First-principles data

According to GLLB-SC, a freestanding sheet of SbNbC2 (+1.2% uniaxial strain in its plane, at right angles to a shortest lattice vector) has a mean electron effective mass of 0.27 m_e.

According to PBE+rVV10L, VNbC2 [P4/mmm] has a density of states within about 0.2 eV of the Fermi level of 0.533 states/eV per atom and a mean Fermi velocity of 4.938 10⁵ m/s.

According to r²SCAN, WC-type molybdenum mononitride [No. 187] (remark: without LO-TO splitting) has a highest zone-center phonon frequency of 498 cm-1.

At the r²SCAN level, WMo3N4 [P-3m1] shows a formation energy of -0.47 eV/atom.

According to GGA-PBEsol, CsHgBr3 [No. 194] has a lattice constant a of 7.635 Å, a lattice constant c of 6.841 Å, a density of 5.513 g/cm³ and a mean distance to the nearest neighbour of 3.015 Å.

At the MACE-MPA-0 (machine-learned potential) level, barium tellurate [No. 216] (remark: without LO-TO splitting) shows a highest zone-center phonon frequency of 790 cm-1.

According to DFT-LDA, ZrPCl [No. 156] (+1.6% biaxial strain in the (0001) plane, other dimensions held) has a computed smallest direct gap of 1.881 eV.

At the GGA-PBEsol level, Ir3Co [No. 65] (+0.75% biaxial strain in the (001) plane) shows a lattice constant a of 5.347 Å, a lattice constant b of 7.544 Å, a lattice constant c of 2.666 Å, a density of 19.62 g/cm³, a mean distance to the nearest neighbour of 2.666 Å and a shortest distance from Co to its first shell of neighbours of 2.666 Å.

At the r²SCAN level, La2MnAlO6 [No. 123] (remark: doubtful) shows a density of states within about 0.2 eV of the Fermi level of 0.077 states/eV per atom, a spin polarisation near the Fermi level of 78.17 % and a largest spin moment on one atom of 3.648 μB.

According to GGA-PBEsol, KCuH2S2 [P-4m2] (at 8 GPa) has a computed band gap of 0.00 eV.

According to PBE+D3(BJ), BiSbTe3 [Cm] (at 2 GPa) has a volume of 30.1 Å³/atom.

At the optB88-vdW level, WSTe [No. 160] shows a formation energy of -0.44 eV/atom.